Calculated properties

FeIrMnGa in F-43m, cubic was studied in DFT-r2SCAN, where its electronic density of states near the Fermi level (within about 0.4 eV) equals 0.668 states/eV per atom, its DOS spin polarization near E_F equals -48.40 %, its largest atomic spin magnetic moment equals 3.680 μ_B and its orbital moment m_orb of the most strongly magnetic element equals 0.050 μ_B. Within DFT-HSE06, TiPdZn2 in F-43m, cubic is found to have an electronic density of states near the Fermi level (within about 0.4 eV) of 0.376 states/eV per atom.